Simulation summary

With r2SCAN+rVV10, we obtain for a free-standing brookite TiO2 nanosheet with (001) faces and 6 cation layers (indices for (a, b, c) = (9.2, 5.4, 5.1) Å, 5 HF(ads) per 50 Å² on each side) (remark: not checked against measurements) a surface stress along the cell's 5.44 Å edge (positive if tensile) of -0.41 N/m, a surface stress perpendicular to the cell's 5.44 Å edge (positive if tensile) of -0.51 N/m and a magnitude of the shear surface stress along the cell's 5.44 Å edge of 0.51 N/m.